At the DFT-HSE06 level, a neutral Co vacancy (next to 1 Co, 2 Fe, 7 Ni and 2 Pd) in Fe3Co3PdNi9 in Pm (32-atom cell, from the pure elements) (remark: doubtful: it includes the strain energy of another functional's geometry) shows a defect formation energy of 1.42 eV.
At the PET-MAD-S 1.6 (machine-learned potential) level, a V(Ag)⁰ center (site 2 of 4) in Ag₆InSb in Pmm2, no. 25 (32-atom cell, from the pure elements) shows a defect formation energy of 0.38 eV.
At the SevenNet-l3i5 (machine-learned potential) level, a V(Ge)⁰ center (next to 2 S and 4 Te) in Sn₃Ge₃STe₅ in P1, no. 1 (24-atom cell, from the pure elements) (remark: doubtful) shows a defect formation energy of 0.35 eV.
At the r2SCAN+SOC level, a neutral Nb-on-W antisite in Nb2WSi3C6 in P3m1 (48-atom cell, from the pure elements) (remark: doubtful: it includes the strain energy of another functional's geometry) shows a defect formation energy of -1.22 eV.
According to DFT-r2SCAN, a V(Nb)⁰ center (site 1 of 5) in TaNb₇AsP₇ in P2, no. 3 (32-atom cell, from the pure elements) has a defect formation energy of 4.74 eV.
At the r2SCAN+D3(BJ)-ATM level, a neutral Y vacancy (site 2 of 3) in Y2Se3 in C2/m (30-atom cell, Se-rich) (remark: doubtful: it includes the strain energy of another functional's geometry) shows a defect formation energy of 3.51 eV.
According to PET-MAD-S 1.6 (machine-learned potential), a Sn(Pd)⁰ center (site 1 of 4) in Pd₉AuSn₂ in P4/mmm, no. 123 (24-atom cell, from the pure elements) has a defect formation energy of -1.30 eV.
According to r2SCAN+rVV10, a V(Ni)⁰ center (next to 8 Al, 1 Co and 5 Ni) in Ru₂CoNi₃Al₆ in P4mm, no. 99 (48-atom cell, from the pure elements) has a defect formation energy of 1.52 eV.